DFT results

Within HSE06, Sc on Si's site next to a vacancy of C in 4H-SiC (space group P63mc) (4H polytype, charge -2, spin 1/2, on the hexagonal site of C and the quasi-cubic site of Si, about Cs symmetry, nucleus: Si with 4 C at 1.85 to 1.89 Å, 5.25 Å from the atom with the most spin, mean of 2 alike) (remark: the isotropic part lacks core polarization) is found to have a ²⁹Si isotropic hf coupling (Axx + Ayy + Azz)/3 of -10.0 MHz and an anisotropic HF interaction constant b for ²⁹Si (defined by A∥ = a + 2b) of -1.06 MHz.